Computed values

## PdCuSn (I4/mmm), (001) surface, 13.5 Å film
HSEsol results
remark: doubtful
density of states within about 0.2 eV of the Fermi energy: 0.435 states/eV per atom

## CaAuAs (P6̄m2, No. 187)
r²SCAN results
density of states within about 0.2 eV of the Fermi energy: 0.233 states/eV per atom
average Fermi velocity: 4.476 10⁵ m/s

## Mn6Ge2P (P-62m)
LDA results
remark: doubtful: the result may owe much to the strain of another method's geometry
density of states within about 0.2 eV of the Fermi energy: 0.914 states/eV per atom
spin polarization near the Fermi level: -35.76 %
maximum spin magnetic moment on a single atom: 3.098 Bohr magnetons

## Pd7Au3 (C2/m)
r²SCAN results
density of states within about 0.2 eV of the Fermi energy: 1.185 states/eV per atom

## TiPt₂Zn₂ (C2/m, No. 12), (001) facet, t_film = 4.4 Å
PBEsol results
density of states within about 0.2 eV of the Fermi energy: 0.669 states/eV per atom

## Rh₃BSn (I4/mcm, No. 140), (100) facet, t_film = 11.4 Å
r²SCAN results
density of states within about 0.2 eV of the Fermi energy: 0.392 states/eV per atom

## Hf₃S₂SeTe₃ (P31m, No. 157), 2D slab, 3L
TM results
density of states within about 0.2 eV of the Fermi energy: 0.168 states/eV per atom

## MgPd₃P (P2₁/m, No. 11), (010) facet, t_film = 5.9 Å
r²SCAN results
density of states within about 0.2 eV of the Fermi energy: 0.413 states/eV per atom

## HfRh₆Al₅ (Cmmm, No. 65), (010) facet, t_film = 12.6 Å
PBEsol results
density of states within about 0.2 eV of the Fermi energy: 0.438 states/eV per atom

## Hf₂TaNbGe₂ (Immm, No. 71), (100) facet, t_film = 7.6 Å
v2-sregTM results
density of states within about 0.2 eV of the Fermi energy: 1.089 states/eV per atom

## CoNiCu (P4mm, No. 99), (110) facet, t_film = 3.5 Å
optB88-vdW results
density of states within about 0.2 eV of the Fermi energy: 1.374 states/eV per atom
spin polarization near the Fermi level: -67.28 %
maximum spin magnetic moment on a single atom: 1.804 Bohr magnetons

## ZrTi₂Nb₆ (C2/m, No. 12), (100) facet, t_film = 9.6 Å
HSE12s+SOC results
density of states within about 0.2 eV of the Fermi energy: 1.056 states/eV per atom

## Ca₂PdCuAl₄ (Amm2, No. 38)
HSE06 results
density of states within about 0.2 eV of the Fermi energy: 0.333 states/eV per atom

## Au₃InSb₂ (I4/mmm, No. 139), (110) facet, t_film = 8.4 Å
r²SCAN results
remark: doubtful
density of states within about 0.2 eV of the Fermi energy: 0.417 states/eV per atom

## Fe₅PtPdNi₃ (Amm2, No. 38), (010) facet, t_film = 3.6 Å
SOGGA results
density of states within about 0.2 eV of the Fermi energy: 0.958 states/eV per atom
maximum spin magnetic moment on a single atom: 2.992 Bohr magnetons

## La2PdNiCu (P21/m), (010) surface, 6.2 Å film
r²SCAN results
density of states within about 0.2 eV of the Fermi energy: 0.623 states/eV per atom